Simulation summary

compound  space group  case  method  remark  result
Ga5N2P2As  I-4m2  -  MACE-MPA-0 (machine-learned potential)  -  lowest optical phonon at the zone centre (negative if imaginary) 54.91 cm⁻¹
LaAu2  P6/mmm, no. 191  -  PET-OMat-S (machine-learned potential)  -  lowest optical phonon at the zone centre (negative if imaginary) 51.69 cm⁻¹
B2NP  P3m1, no. 156  biaxially strained by -1% in the (11-20) plane  GFN1-xTB (tight binding)  -  lowest optical phonon at the zone centre (negative if imaginary) 262.5 cm⁻¹
wurtzite AlSb  P63mc  +1% biaxial strain in the (11-20) plane, other dimensions held  GGA-PBE  -  lowest optical phonon at the zone centre (negative if imaginary) 49.10 cm⁻¹
ordered ZrGa1.5Al1.5  I-4m2, no. 119  -  PET-OMAD-S (machine-learned potential)  -  lowest optical phonon at the zone centre (negative if imaginary) 103.8 cm⁻¹
ordered GeS0.5Se0.5  -  two-dimensional (2D) nanosheet  PET-MAD-S 1.6 (machine-learned potential)  doubtful: it relaxed to a cell whose proportions differ from the given one's by over 8%  lowest optical phonon at the zone centre (negative if imaginary) 88.57 cm⁻¹
Sb2SeTe2  -  two-dimensional (2D) nanosheet, biaxial strain ε_∥ = +1.2%  GGA-PBE  -  lowest optical phonon at the zone centre (negative if imaginary) 41.35 cm⁻¹
In3GaSe3S  -  two-dimensional (2D) nanosheet, biaxial strain ε_∥ = -0.75%  r²SCAN  -  lowest optical phonon at the zone centre (negative if imaginary) 44.06 cm⁻¹
trigonal tellurium  -  +3.6% uniaxial deformation along [0001], cell otherwise fixed  rev-vdW-DF2  -  lowest optical phonon at the zone centre (negative if imaginary) 75.56 cm⁻¹
Ga3Al4NAs6  R3m, no. 160  -  PET-OMAD-S+D3(BJ) (machine-learned potential)  -  lowest optical phonon at the zone centre (negative if imaginary) 32.41 cm⁻¹
wurtzite indium monoantimonide  -  ε_[1-100] = +0.8%, uniaxial  PET-OMat-S (machine-learned potential)  -  lowest optical phonon at the zone centre (negative if imaginary) 30.20 cm⁻¹
titanic chloride  P2/c, no. 13  -  PBE+D3(BJ)  -  lowest optical phonon at the zone centre (negative if imaginary) 46.27 cm⁻¹; mean electronic relative permittivity 3.982; long-wavelength refractive index (mean over directions) 1.995